DFT results

With r2SCAN, we obtain for bulk InAs (F-43m) in which Te substitutes for 6.25% of the As (N_Te = 1.1×10²¹ cm⁻³) (periodic array of neutral dopants, at the undoped r2SCAN+rVV10 lattice, no spin-orbit coupling) (remark: not checked against measurements) an E$_{F}$ relative to the CB edge (undoped host, rigid bands, equal number of added electrons) of 1.450 eV and a g(E$_{F}$) of the undoped host in the rigid-band model at equal electron concentration of 5.3e+21 per eV per cm³.